Calculated properties

bare W(110) vs. a-SiO2 (4.1 OH/nm²), initial uptake of trimethylaluminium after the inhibitor acetic acid (100 Pa; a layer with a one-molecule gap in each cell wherever it stays), partial pressure of the precursor: 10 Pa
functional: transition-state theory on rev-vdW-DF2//r2SCAN+rVV10 (no better than guessing on published processes)
remark: this method missed its lab check on sticking probabilities; first steps on ideal surfaces, not a film's selectivity; one patch of a glass that a learned potential made; the slab has a lower form; this approach missed its lab check on selectivity; uptake on SiO2 may be too low; uptake on W(110) is rough
log10 of the uptake rate ratio of W(110) to SiO2 at 150 °C: -12.6